- monoclinic SnRbICl2 (P21/m): r²SCAN+rVV10 Rb 4p orbital occupancy per atom 6.0, normalized first moment of the occupied Rb 4p projected density of states about the VBM -10.02 eV, Sn 5s orbital occupancy per atom 1.8, normalized first moment of the occupied Sn 5s projected density of states about the VBM -5.14 eV, Sn 5p orbital occupancy per atom 1.7, I 5p orbital occupancy per atom 5.4
- monoclinic Sc2AcRb3Te6 (C2/m): r²SCAN+rVV10 Rb 4p orbital occupancy per atom 6.0, normalized first moment of the occupied Rb 4p projected density of states about the VBM -11.25 eV, Sc 3d orbital occupancy per atom 1.6, normalized first moment of the occupied Sc 3d projected density of states about the VBM -1.70 eV, Ac 6d orbital occupancy per atom 1.9, Ac 5f orbital occupancy per atom 0.5
- tetragonal In2AuMg4 (I4/mmm): r2SCAN meta-GGA Au 5d orbital occupancy per atom 9.8, occupied Au 5d band center relative to the Fermi level -5.31 eV, In 5s orbital occupancy per atom 1.5, occupied In 5s band center relative to the Fermi level -5.48 eV, In 5p orbital occupancy per atom 2.9, occupied In 5p band center relative to the Fermi level -2.93 eV
- C13H8BrNOS (P21): r²SCAN+rVV10 N 2p orbital occupancy per atom 3.5, normalized first moment of the occupied N 2p projected density of states about the VBM -3.25 eV, S 3p orbital occupancy per atom 2.6, normalized first moment of the occupied S 3p projected density of states about the VBM -5.09 eV, Br 4p orbital occupancy per atom 5.0, normalized first moment of the occupied Br 4p projected density of states about the VBM -2.33 eV
- monoclinic AlPt2Ba2 (C2/c): r2SCAN meta-GGA Ba 5p orbital occupancy per atom 6.0, occupied Ba 5p band center relative to the Fermi level -13.85 eV, Pt 5d orbital occupancy per atom 9.3, occupied Pt 5d band center relative to the Fermi level -3.19 eV, Al 3p orbital occupancy per atom 2.5, occupied Al 3p band center relative to the Fermi level -2.61 eV
- RuRhPdPt (P4mm): r2SCAN meta-GGA Ru 4d orbital occupancy per atom 7.1, occupied Ru 4d band center relative to the Fermi level -3.30 eV, Rh 4d orbital occupancy per atom 8.1, occupied Rh 4d band center relative to the Fermi level -3.11 eV, Pd 4d orbital occupancy per atom 9.2, occupied Pd 4d band center relative to the Fermi level -2.91 eV
- Sc4Rh7Ge6 (Im-3m): r2SCAN meta-GGA Sc 3d orbital occupancy per atom 1.8, occupied Sc 3d band center relative to the Fermi level -2.56 eV, Rh 4d orbital occupancy per atom 8.3, occupied Rh 4d band center relative to the Fermi level -2.82 eV, Ge 4s orbital occupancy per atom 1.4, occupied Ge 4s band center relative to the Fermi level -9.22 eV
- monoclinic Fe6OF11 (Cm): r²SCAN+U Fe 3d orbital occupancy per atom 6.1, normalized first moment of the occupied Fe 3d projected density of states about the VBM -3.89 eV, O 2p orbital occupancy per atom 5.2, normalized first moment of the occupied O 2p projected density of states about the VBM -3.31 eV, F 2p orbital occupancy per atom 5.7, normalized first moment of the occupied F 2p projected density of states about the VBM -5.68 eV